compound, system, method, remark, result
amorphous InGaZnO4, "In atom (bonded to 5 O and 1 H; to 6 O without the defect; 2.25 Å from the defect) at an O vacancy holding one H (charge -1; as H on metal; the missing O was bonded to 3 In and 1 Ga; nearest metals In at 2.1 Å, In at 2.3 Å, Ga at 2.4 Å, In at 2.6 Å and Ga at 3.7 Å)", r2SCAN meta-GGA, "not checked against measurements; a learned potential made the glass; metals trap two of the electrons, and in HSE06 such forms are almost never as stable as charge +1; without the cell's charged background, about 0.2 eV higher per unit of positive charge; with the core hole its sign may differ", initial-state chemical shift of the In 1s binding energy from its mean in the defect-free film 0.14 eV; initial-state indium 1s core-electron binding energy minus that of the same atom without the defect 0.12 eV
a-In-Zn-O (cation ratio In:Zn = 5:1), "In atom (with a share of the trapped electrons; neighbours O at 2.04, 2.06, 2.08 and 2.13 Å; nearest metal In at 3.02 Å; 2.73 Å from the defect) at an O vacancy (charge 0; the missing O was bonded to 3 In and 1 Zn; nearest metals In at 1.8 Å, Zn at 2.4 Å, In at 2.6 Å, In at 2.7 Å and In at 3.0 Å)", r2SCAN meta-GGA, not checked against measurements; a learned potential made the glass; it may ionize in a larger cell; with the core hole its sign may differ, initial-state chemical shift of the In 1s binding energy from its mean in the defect-free film 0.67 eV; initial-state indium 1s core-electron binding energy minus that of the same atom without the defect 0.33 eV
amorphous indium gallium zinc oxide with an atomic ratio of In:Ga:Zn = 5:1:6, "In atom (bonded to 5 O; to 6 O without the defect; 2.66 Å from the defect) at interstitial H (charge +1; as a hydroxyl; nearest metals In at 2.5 Å, In at 2.7 Å, In at 2.7 Å, Zn at 2.8 Å and Zn at 3.0 Å)", r2SCAN meta-GGA, "not checked against measurements; a learned potential made the glass; without the cell's charged background, about 0.2 eV higher per unit of positive charge; with the core hole its sign may differ", initial-state chemical shift of the In 1s binding energy from its mean in the defect-free film 0.26 eV; initial-state indium 1s core-electron binding energy minus that of the same atom without the defect 0.17 eV
amorphous indium gallium zinc oxide with an atomic ratio of In:Ga:Zn = 4:2:3, "In atom (bonded to 4 O; 3.39 Å from the defect) at an O vacancy holding one H (charge +1; as H on metal; the missing O was bonded to 2 In and 2 Zn; nearest metals In at 2.0 Å, Zn at 2.2 Å, In at 2.3 Å, Zn at 2.6 Å and In at 3.4 Å)", r2SCAN meta-GGA, "not checked against measurements; a learned potential made the glass; without the cell's charged background, about 0.2 eV higher per unit of positive charge; with the core hole its sign may differ", initial-state chemical shift of the In 1s binding energy from its mean in the defect-free film -0.20 eV; initial-state indium 1s core-electron binding energy minus that of the same atom without the defect 0.08 eV
amorphous indium gallium zinc oxide with an atomic ratio of In:Ga:Zn = 2:1:1, "In atom (bonded to 4 O; to 5 O without the defect; 2.70 Å from the defect) at an O vacancy holding two H (charge +2; as one H on metal and a hydroxyl; the missing O was bonded to 4 In; nearest metals In at 2.0 Å, In at 2.3 Å, In at 2.4 Å, In at 2.7 Å and In at 3.6 Å)", r2SCAN meta-GGA, "not checked against measurements; a learned potential made the glass; without the cell's charged background, about 0.2 eV higher per unit of positive charge; with the core hole its sign may differ", initial-state chemical shift of the In 1s binding energy from its mean in the defect-free film 0.40 eV; initial-state indium 1s core-electron binding energy minus that of the same atom without the defect 0.18 eV
amorphous indium gallium zinc oxide with an atomic ratio of In:Ga:Zn = 4:1:1, "In atom (bonded to 6 O; 3.72 Å from the defect) at an O vacancy (charge +2; the missing O was bonded to 3 In and 1 Zn; nearest metals In at 2.3 Å, In at 2.4 Å, In at 2.4 Å, Zn at 2.7 Å and Ga at 3.6 Å)", r2SCAN meta-GGA, "not checked against measurements; a learned potential made the glass; includes a lasting rearrangement of the glass; without the cell's charged background, about 0.2 eV higher per unit of positive charge; with the core hole its sign may differ", initial-state chemical shift of the In 1s binding energy from its mean in the defect-free film -0.24 eV; initial-state indium 1s core-electron binding energy minus that of the same atom without the defect -0.04 eV
a-In-Zn-O (cation ratio In:Zn = 2:1), "In atom (neighbours O at 2.04, 2.18, 2.24 and 2.30 Å; H at 1.81 Å; nearest metal In at 3.31 Å; 1.81 Å from the defect) at an O vacancy holding one H (charge +1; as H on metal; the missing O was bonded to 3 In; nearest metals In at 1.8 Å, In at 2.1 Å, In at 3.5 Å, In at 3.6 Å and In at 3.6 Å)", r2SCAN meta-GGA, "not checked against measurements; a learned potential made the glass; includes a lasting rearrangement of the glass; without the cell's charged background, about 0.2 eV higher per unit of positive charge; with the core hole its sign may differ", initial-state chemical shift of the In 1s binding energy from its mean in the defect-free film 0.20 eV; initial-state indium 1s core-electron binding energy minus that of the same atom without the defect 0.33 eV
amorphous In-Ga oxide (In:Ga = 3:1), "In atom (bonded to 6 O; 2.51 Å from the defect) at interstitial H (charge +1; as a hydroxyl; nearest metals In at 2.5 Å, In at 2.7 Å, In at 2.7 Å, In at 2.9 Å and In at 3.2 Å)", r2SCAN meta-GGA, "not checked against measurements; a learned potential made the glass; without the cell's charged background, about 0.2 eV higher per unit of positive charge; with the core hole its sign may differ", initial-state chemical shift of the In 1s binding energy from its mean in the defect-free film 0.17 eV; initial-state indium 1s core-electron binding energy minus that of the same atom without the defect 0.09 eV
amorphous indium gallium zinc oxide with an atomic ratio of In:Ga:Zn = 1:2:1, "In atom (bonded to 5 O; to 6 O without the defect; 2.40 Å from the defect) at an O vacancy holding one H (charge -1; as H on metal; the missing O was bonded to 3 In and 1 Ga; nearest metals Ga at 2.3 Å, In at 2.3 Å, In at 2.4 Å, In at 2.5 Å and Zn at 3.1 Å)", r2SCAN meta-GGA, "not checked against measurements; a learned potential made the glass; it may ionize in a larger cell; metals trap two of the electrons, and in HSE06 such forms are almost never as stable as charge +1; includes a lasting rearrangement of the glass; without the cell's charged background, about 0.2 eV higher per unit of positive charge; with the core hole its sign may differ", initial-state chemical shift of the In 1s binding energy from its mean in the defect-free film 0.28 eV; initial-state indium 1s core-electron binding energy minus that of the same atom without the defect 0.03 eV
amorphous indium gallium zinc oxide with an atomic ratio of In:Ga:Zn = 10:1:1, "In atom (neighbours O at 2.09, 2.11, 2.19 and 2.24 Å; H at 1.85 Å; nearest metal In at 3.25 Å; 1.85 Å from the defect) at an O vacancy holding one H (charge +1; as H on metal; the missing O was bonded to 4 In; nearest metals In at 2.2 Å, In at 2.2 Å, In at 2.5 Å, In at 3.1 Å and Zn at 3.4 Å)", r2SCAN meta-GGA, "not checked against measurements; a learned potential made the glass; without the cell's charged background, about 0.2 eV higher per unit of positive charge; with the core hole its sign may differ", initial-state chemical shift of the In 1s binding energy from its mean in the defect-free film 0.39 eV; initial-state indium 1s core-electron binding energy minus that of the same atom without the defect 0.20 eV
amorphous In-Ga-Zn oxide (In:Ga:Zn = 1:3:6), "In atom (bonded to 6 O; 3.50 Å from the defect) at interstitial H (charge -1; as H on metal; nearest metals Ga at 1.7 Å, Zn at 1.8 Å, Ga at 2.2 Å, Ga at 2.6 Å and In at 3.5 Å)", r2SCAN meta-GGA, "not checked against measurements; a learned potential made the glass; usually not the lowest form at this charge; without the cell's charged background, about 0.2 eV higher per unit of positive charge; with the core hole its sign may differ", initial-state chemical shift of the In 1s binding energy from its mean in the defect-free film -0.05 eV; initial-state indium 1s core-electron binding energy minus that of the same atom without the defect 0.01 eV
amorphous indium gallium zinc oxide with an atomic ratio of In:Ga:Zn = 2:2:1, "In atom (bonded to 7 O; 3.27 Å from the defect) at interstitial H (charge -1; as a hydroxyl; nearest metals Zn at 2.6 Å, In at 2.7 Å, In at 2.8 Å, In at 3.0 Å and Ga at 3.2 Å)", r2SCAN meta-GGA, "not checked against measurements; a learned potential made the glass; metals trap two of the electrons, and in HSE06 such forms are almost never as stable as charge +1; includes a lasting rearrangement of the glass; without the cell's charged background, about 0.2 eV higher per unit of positive charge; with the core hole its sign may differ", initial-state chemical shift of the In 1s binding energy from its mean in the defect-free film -0.06 eV; initial-state indium 1s core-electron binding energy minus that of the same atom without the defect 0.05 eV
a-In-Zn-O (cation ratio In:Zn = 1:3), "In atom (bonded to 5 O; 2.85 Å from the defect) at interstitial H (charge +1; as a hydroxyl; nearest metals Zn at 2.3 Å, In at 2.7 Å, Zn at 2.7 Å, Zn at 2.8 Å and In at 2.8 Å)", r2SCAN meta-GGA, "not checked against measurements; a learned potential made the glass; without the cell's charged background, about 0.2 eV higher per unit of positive charge; with the core hole its sign may differ", initial-state chemical shift of the In 1s binding energy from its mean in the defect-free film 0.05 eV; initial-state indium 1s core-electron binding energy minus that of the same atom without the defect 0.06 eV
amorphous indium gallium zinc oxide with an atomic ratio of In:Ga:Zn = 3:1:2, "In atom (with a share of the trapped electrons; neighbours O at 2.06, 2.15 and 2.16 Å; nearest metal In at 2.87 Å; 1.28 Å from the defect) at an O vacancy holding one H (charge -1; as H on metal; the missing O was bonded to 2 In and 2 Zn; nearest metals In at 1.3 Å, In at 1.7 Å, In at 2.8 Å, Zn at 3.8 Å and Ga at 3.8 Å)", r2SCAN meta-GGA, "not checked against measurements; a learned potential made the glass; metals trap two of the electrons, and in HSE06 such forms are almost never as stable as charge +1; without the cell's charged background, about 0.2 eV higher per unit of positive charge; with the core hole its sign may differ", initial-state chemical shift of the In 1s binding energy from its mean in the defect-free film 0.06 eV; initial-state indium 1s core-electron binding energy minus that of the same atom without the defect 0.36 eV
amorphous indium gallium zinc oxide with an atomic ratio of In:Ga:Zn = 3:2:1, "In atom (neighbours O at 2.06, 2.07, 2.10 and 2.15 Å; H at 1.87 Å; nearest metal In at 3.32 Å; 1.87 Å from the defect) at an O vacancy holding one H (charge -1; as H on metal; the missing O was bonded to 3 In and 1 Ga; nearest metals Ga at 1.6 Å, In at 1.7 Å, In at 2.3 Å, In at 2.5 Å and Ga at 3.7 Å)", r2SCAN meta-GGA, "not checked against measurements; a learned potential made the glass; it may ionize in a larger cell; metals trap two of the electrons, and in HSE06 such forms are almost never as stable as charge +1; without the cell's charged background, about 0.2 eV higher per unit of positive charge; with the core hole its sign may differ", initial-state chemical shift of the In 1s binding energy from its mean in the defect-free film 0.06 eV; initial-state indium 1s core-electron binding energy minus that of the same atom without the defect -0.28 eV
a-In2O3, "In atom (bonded to 5 O; 3.90 Å from the defect) at interstitial H (charge -1; as a hydroxyl; nearest metals In at 2.7 Å, In at 2.8 Å, In at 2.9 Å, In at 3.0 Å and In at 3.1 Å)", r2SCAN meta-GGA, "not checked against measurements; a learned potential made the glass; it may ionize in a larger cell; metals trap two of the electrons, and in HSE06 such forms are almost never as stable as charge +1; without the cell's charged background, about 0.2 eV higher per unit of positive charge; with the core hole its sign may differ", initial-state chemical shift of the In 1s binding energy from its mean in the defect-free film 0.00 eV; initial-state indium 1s core-electron binding energy minus that of the same atom without the defect -0.10 eV
amorphous In-Ga-Zn oxide (In:Ga:Zn = 5:1:3), "In atom (neighbours O at 2.10, 2.11, 2.12, 2.12 and 2.17 Å; nearest metal In at 3.03 Å), defect-free, quenched sample 2", r2SCAN meta-GGA, not checked against measurements; a learned potential made the glass, initial-state chemical shift of the In 1s binding energy from its mean in the defect-free film -0.03 eV
amorphous In-Zn oxide (In:Zn = 1:5), "In atom (bonded to 6 O; 3.80 Å from the defect) at an O vacancy (charge +2; the missing O was bonded to 3 In; nearest metals In at 2.1 Å, In at 2.3 Å, In at 2.9 Å, Zn at 2.9 Å and Zn at 3.1 Å)", r2SCAN meta-GGA, "not checked against measurements; a learned potential made the glass; includes a lasting rearrangement of the glass; without the cell's charged background, about 0.2 eV higher per unit of positive charge; with the core hole its sign may differ", initial-state chemical shift of the In 1s binding energy from its mean in the defect-free film -0.50 eV; initial-state indium 1s core-electron binding energy minus that of the same atom without the defect -0.23 eV
amorphous In-Ga oxide (In:Ga = 1:1), "In atom (bonded to 5 O; 3.39 Å from the defect) at an O vacancy holding one H (charge +1; as H on metal; the missing O was bonded to 2 In and 2 Ga; nearest metals In at 2.2 Å, Ga at 2.4 Å, Ga at 2.4 Å, In at 2.8 Å and Ga at 3.4 Å)", r2SCAN meta-GGA, "not checked against measurements; a learned potential made the glass; without the cell's charged background, about 0.2 eV higher per unit of positive charge; with the core hole its sign may differ", initial-state chemical shift of the In 1s binding energy from its mean in the defect-free film 0.03 eV; initial-state indium 1s core-electron binding energy minus that of the same atom without the defect -0.12 eV
amorphous In-Ga-Zn oxide (In:Ga:Zn = 1:1:2), "In atom (bonded to 6 O; 3.99 Å from the defect) at an O vacancy holding two H (charge +2; as one H on metal and a hydroxyl; the missing O was bonded to 2 In and 2 Zn; nearest metals Zn at 1.8 Å, In at 2.1 Å, In at 2.4 Å, Zn at 3.0 Å and Ga at 3.4 Å)", r2SCAN meta-GGA, "not checked against measurements; a learned potential made the glass; without the cell's charged background, about 0.2 eV higher per unit of positive charge; with the core hole its sign may differ", initial-state chemical shift of the In 1s binding energy from its mean in the defect-free film -0.71 eV; initial-state indium 1s core-electron binding energy minus that of the same atom without the defect -0.07 eV
amorphous indium gallium zinc oxide with an atomic ratio of In:Ga:Zn = 1:3:2, "In atom (bonded to 5 O; 1.98 Å from the defect) at an O vacancy (charge +2; the missing O was bonded to 2 In and 2 Zn; nearest metals In at 2.0 Å, In at 2.2 Å, Zn at 2.7 Å, Zn at 3.2 Å and Zn at 3.7 Å)", r2SCAN meta-GGA, "not checked against measurements; a learned potential made the glass; without the cell's charged background, about 0.2 eV higher per unit of positive charge; with the core hole its sign may differ", initial-state chemical shift of the In 1s binding energy from its mean in the defect-free film 0.66 eV; initial-state indium 1s core-electron binding energy minus that of the same atom without the defect 0.51 eV
a-In-Zn-O (cation ratio In:Zn = 1:1), "In atom (bonded to 5 O and 1 H; to 5 O without the defect; 2.04 Å from the defect) at interstitial H (charge -1; as H on metal; nearest metals In at 1.8 Å, In at 2.0 Å, In at 2.9 Å, In at 2.9 Å and In at 3.0 Å)", r2SCAN meta-GGA, "not checked against measurements; a learned potential made the glass; usually not the lowest form at this charge; without the cell's charged background, about 0.2 eV higher per unit of positive charge; with the core hole its sign may differ", initial-state chemical shift of the In 1s binding energy from its mean in the defect-free film 0.21 eV; initial-state indium 1s core-electron binding energy minus that of the same atom without the defect 0.16 eV
amorphous indium gallium zinc oxide with an atomic ratio of In:Ga:Zn = 3:1:1, "In atom (bonded to 6 O; 3.61 Å from the defect) at an O vacancy (charge 0; the missing O was bonded to 4 In; nearest metals In at 1.9 Å, In at 2.0 Å, In at 2.6 Å, In at 2.6 Å and In at 3.6 Å)", r2SCAN meta-GGA, not checked against measurements; a learned potential made the glass; with the core hole its sign may differ, initial-state chemical shift of the In 1s binding energy from its mean in the defect-free film 0.14 eV; initial-state indium 1s core-electron binding energy minus that of the same atom without the defect 0.23 eV
amorphous indium gallium zinc oxide with an atomic ratio of In:Ga:Zn = 2:3:1, "In atom (bonded to 6 O; 3.51 Å from the defect) at an O vacancy (charge 0; the missing O was bonded to 1 In and 2 Ga; nearest metals In at 1.4 Å, Ga at 2.0 Å, Ga at 2.5 Å, Zn at 3.5 Å and Ga at 3.5 Å)", r2SCAN meta-GGA, not checked against measurements; a learned potential made the glass; with the core hole its sign may differ, initial-state chemical shift of the In 1s binding energy from its mean in the defect-free film -0.18 eV; initial-state indium 1s core-electron binding energy minus that of the same atom without the defect -0.12 eV